First-principles data

We ran harmonic transition-state theory on r2SCAN+rVV10//rev-vdW-DF2 on the reaction Ru(CH2CHCH2)2(cod)* + O* → Ru(cyclo[CCH2CH2CHCHCH2CH2CH])(CH2CHCH2)2* + OH* on Ru(0001) (cod: 1,5-cyclooctadiene) (remark: the same calculation in rev-vdW-DF2 missed its lab check on barriers) and found that its 200 °C forward rate constant per site at unit coverages, log10(k/s⁻¹) is -1.0, its 300 °C forward rate constant per site at unit coverages, log10(k/s⁻¹) is 1.5, its 400 °C forward rate constant per site at unit coverages, log10(k/s⁻¹) is 3.2 and its lg(k_rev/s⁻¹) at 300 °C, site-normalised, unit coverages is -17.6.